Calculated properties

Compound	Symmetry	Case	Functional	Result
Cu-Zn compound CuZn	R-3m	ε_biax = +0.75% in the (0001) plane	PW91	average DOS within approximately ±0.2 eV of the Fermi level 0.270 states/eV per atom
Ti-Ga-Al compound Ti2GaAl	Pmmm	ε_biax = +2% in the (001) plane	PBEsol	average DOS within approximately ±0.2 eV of the Fermi level 0.846 states/eV per atom; E(ε) − E(0) 8.654 meV atom⁻¹; average in-plane stress (tensile positive) 4.382 GPa